LaCo2SiGe [I4mm] | DFT-HSE06 | electronic DOS in a window of about ±0.2 eV centered on the Fermi energy 0.265 states/eV per atom
PtAu [#123], 3/3 superlattice | WC+SOC | electronic DOS in a window of about ±0.4 eV centered on the Fermi energy 0.828 states/eV per atom
Ti3W3Ge2Si [#189] | DFT-HSE06 | calculated energy gap 0.00 eV
LiScNiSi [#216], -1.2% isotropic strain within the (001) plane | DFT-HSE06 | calculated lowest direct band-gap energy E_dir 1.369 eV | E(ε) − E(0) 2.697 meV atom⁻¹ | mean in-plane stress (negative in compression) -2.798 GPa